Calculated properties

Crystal; Method; Remark; Upper limit to log₁₀ k at 100 °C (high-pressure limit, k in cm³ molecule⁻¹ s⁻¹); Upper limit to log₁₀ k at 200 °C (high-pressure limit, k in cm³ molecule⁻¹ s⁻¹); Upper limit to log₁₀ k at 300 °C (high-pressure limit, k in cm³ molecule⁻¹ s⁻¹); Upper limit to log₁₀ k at 400 °C (high-pressure limit, k in cm³ molecule⁻¹ s⁻¹)
gas-phase reaction between ScBr3 and SiHCl yielding the insertion product Sc(SiHBrCl)Br2; collision theory for hard spheres 5 Å across; "not checked against measurements; no saddle was found, and the real rate may be far lower; may be far slower at low pressure"; -9.5; -9.5; -9.4; -9.4
homogeneous gas reaction in which WH3Cl3 and BH3 swap ligands to yield WH4Cl2 and BH2Cl; collision-limit rate theory on CCSD(T)//ωB97X-D3(BJ); "not checked against measurements; no saddle was found, and the real rate may be far lower; the path was sought to a higher form of the product, so it may be slower"; -9.6; -9.4; -9.3; -9.2
protonolysis channel of the gas-phase InF3 + HN(CH3)2 reaction leading to In(N(CH3)2)F2 + HF; collision-limit rate theory on PW6B95-D3(BJ)//ωB97X-D3(BJ); "the same calculation in ωB97M-V missed its lab check on rates; no saddle was found, and the real rate may be far lower; the pair may be trapped as a complex"; -14.1; -13.3; -12.7; -12.3
the gas-phase ligand exchange BH(CH3)2 + BH3 → BH2CH3 + BH2CH3; collision-limit rate theory on CCSD(T)//ωB97X-D3(BJ); "not checked against measurements; no saddle was found, and the real rate may be far lower; the pair may be trapped as a complex"; -9.3; -9.2; -9.2; -9.1